First-principles data

Formula, Symmetry, Case, Theory, Result
SrCu2GeS4, No. 121, -, "AMSET without the carriers' screening of phonons (r2SCAN's bands fitted to HSE06's, with spin-orbit coupling)", "relative contribution of polar optical phonons to electron scattering in the pure crystal at 600 K 98 %; AMSET peak σS² along the most favourable axis divided by σS² along the least favourable axis at equal n-type doping and 600 K 1.0; n-type PF_max at 600 K (AMSET, best axis) 5.3 μW/(cm K²); AMSET n-type conductivity at 600 K for n = 10¹⁹ cm⁻³ 37 S/cm; μ_n from AMSET at 600 K and 10¹⁹ electrons/cm³ 23 cm2/V·s"
Ta2Ga, I4/mcm, (101) surface, r²SCAN, surface energy per unit area 2.64 J/m^2